Compound & Case & Theory & Remark & top of the ALD temperature window over a 50 to 400 °C sweep [°C] \\
\hline
thermal atomic layer deposition of ruthenium from (p-cymene)(1,3-cyclohexadiene)ruthenium and HCOOH on the Ru(10$\bar{1}$1) surface & doses: 10 Pa for 2 s then 100 Pa for 10 s, with 5 s purges, chd: 1,3-cyclohexadiene, cymene: p-cymene & a mean-field microkinetic model on r²SCAN+rVV10//rev-vdW-DF2 (worse than guessing on published processes) & this model missed its lab check; the model has no sink for the precursor's carbon, so any that stays limits growth; no sign that the precursor is stable & 400 \\